DFT results

Within MS1, rhombohedral C5SiTi4 (R3m, #160) (remark: doubtful: it includes the strain energy of another functional's geometry) is found to have a heat of formation of 0.25 eV/atom. Within HSE06, hexagonal BiCuO2 (P6_3/mmc, #194) is found to have a volume per atom of 17.2 A^3/atom.